Computed values

Formula & Symmetry & System & Theory & Volume [Å³/atom] \\
\hline
trigonal AsGa2N & P3m1, trigonal & - & PBEsol & 16.6 \\
Mg3CdZn2O6 & Cm & +2.4% biaxial strain in the (001) plane & MACE-MPA-0 (machine-learned potential) & 13.2 \\
Fe3GaN & Pm-3m & - & PBEsol & 10.0 \\
rhombohedral FeLi5Ni4O10 & R-3m, rhombohedral & - & PBE+U & 8.8 \\
trigonal LiNa3S4 & P3m1, trigonal & biaxially strained by +1% in the (0001) plane & PBEsol & 20.7 \\
rhombohedral AlBiO3 & R3m, rhombohedral & - & MACE-MPA-0 (machine-learned potential) & 11.7 \\
Ho2O7V2 pyrochlore & - & - & PBE+U & 11.7 \\
cubic Ca3GeS & Pm-3m, cubic & - & AM05 & 28.0 \\